amorphous 1:1:4 indium-gallium-zinc oxide, O atom (bonded to 1 Ga and 3 Zn; 3.52 Å from the defect) at interstitial H (charge +1; as a hydroxyl; nearest metals Zn at 2.5 Å, Zn at 2.5 Å, In at 2.6 Å, Zn at 2.7 Å and In at 2.7 Å)
functional: LAK on r²SCAN geometries
remark: such values missed their lab check; a learned potential made the glass; includes a lasting rearrangement of the glass
quadrupole coupling C_Q of ¹⁷O: -3.72 MHz

Ru(CO)$_4$ adsorbate on RuAl(100), Al-terminated
functional: RPBE//rev-vdW-DF2
remark: the same calculation in rev-vdW-DF2 missed its lab check on binding energies
harmonic free energy of adsorption at 10 Pa (200 °C): -0.62 eV
harmonic free energy of adsorption at 10 Pa (300 °C): -0.34 eV
harmonic free energy of adsorption at 10 Pa (400 °C): -0.07 eV

β-Si3N4(10-10) with 4.5 NH2 and 4.5 NH per nm², recoil ejection of H from the surface, kick along the outward normal to the H atom, which has 1 H-N bond to the surface and is outermost, 1.32 nm² cell at 0 K, one trajectory after a recoil of 5.526 eV
functional: r²SCAN molecular dynamics
greatest force pulling the H back: 4.99 eV/Å
rise of the H at the greatest force: 0.71 Å
angle of its flight from the normal (as the H comes clear): 45 degrees
kinetic energy of its lateral motion (as the H comes clear): 0.25 eV
kinetic energy of the slab (as the H comes clear): 0.18 eV
largest displacement in the slab (as the H comes clear): 0.27 Å

4H-SiC, B$_\text{C}$-C$_\text{i}$ complex, 4H polytype, charge 0, spin 1/2, on the quasi-cubic site of C, about Cs symmetry, nucleus: Si with 3 C at 1.86 to 1.88 Å and 1 B at 1.90 Å, 2.56 Å from the atom with the most spin
functional: r²SCAN on HSE06 geometries
remark: this charge is never the stable one
net spin on the atom (in its Voronoi cell): 0.067 electrons

antipolar orthorhombic (Pbca) HfO2 with Si on 3.12% of the cation sites and uncompensated vacancies on 3.12% of the O sites, stress-free, one quasi-random Hf31SiO62 cell
functional: HSE06 on r²SCAN+rVV10 geometries
remark: not checked against measurements
energy relative to the polar Pca21 phase: -23.3 meV per formula unit

ordered Hf$_{0.5}$Zr$_{0.5}$O$_2$ (#7), Ge$_\text{i}$, an ordered alloy, in the lowest form on its migration path
functional: r2SCAN
remark: a rival form or path lies close; not checked against measurements
lowest principal value of the elastic dipole (positive if it expands the crystal) (charge +4, Fermi level at the valence band top): 15.8 eV
middle principal value of the elastic dipole (positive if it expands the crystal) (charge +4, Fermi level at the valence band top): 23.8 eV
highest principal value of the elastic dipole (positive if it expands the crystal) (charge +4, Fermi level at the valence band top): 47.7 eV

Sn-substituted perovskite SrTiO$_3$ (1 Sn on Ti sites per 8 formula units), stress-free, space group R3, pseudocubic axes a ≤ b ≤ c, single domain at 0 K and fixed strain
functional: LDA
remark: the same calculation in r2SCAN+rVV10 missed its lab check; the cell is polar, so this may be a frozen ferroelectric's response; omits the quantum motion that keeps real SrTiO3 non-polar
lowest principal static permittivity: 244
middle principal static permittivity: 244
highest principal static permittivity: 302

low-density a-InGaZnO$_4$ (ρ = 5.53 g/cm³), O atom (bonded to 3 Ga; 2.47 Å from the defect) at an O vacancy (charge 0; the missing O was bonded to 1 In, 1 Ga and 1 Zn; nearest metals Ga at 1.5 Å, Zn at 1.7 Å, In at 2.1 Å, Ga at 2.8 Å and Ga at 3.3 Å)
functional: r2SCAN
remark: such values missed their lab check; a learned potential made the glass
quadrupole coupling C_Q of ¹⁷O: 5.43 MHz
field-gradient asymmetry η: 0.29